First-principles data

K3ZrSeBrF4 in I4mm, tetragonal / HSE06 / calculated band gap 4.84 eV
Ca2Fe6O11 in R-3m, rhombohedral / r²SCAN / calculated band gap 2.15 eV
CaTiSe2 in P2/c, monoclinic / r²SCAN / calculated band gap 0.00 eV
Y2AgCuO4 in C2/m, monoclinic / r²SCAN / calculated band gap 2.56 eV
Cs2Cd3Te4 in Ibam / HSE06 / calculated band gap 2.49 eV; vs experimental value: band gap 2.45 eV (single crystal, direct, undoped)
TaNF2 in Imma / r2SCAN+rVV10 / calculated band gap 1.50 eV
CuMn2AlTe4 in I-42m, tetragonal / HSE06 / calculated band gap 2.41 eV
NaNbO3 in Cmcm, orthorhombic / DD-r2SCANH with spin-orbit coupling / calculated band gap 4.62 eV; vs experimental value: NaNbO3 (perovskite, Pbcm): band gap 3.3 eV